formula, system, functional, length of the shortest carbon–silicon bond [Å], maximum C–Si bond length [Å], surface–adsorbate C–C bond distance [Å]
non-passivated (11-20) surface of 4H-SiC, "surface C atom (bonded to 3 Si, and to C of the adsorbate; 0.1 Å above the adsorbate-free surface's top heavy atom) beside intact adsorbed aniline, adsorption density 0.93 nm⁻²", r2SCAN+rVV10, 1.89, 1.97, 1.64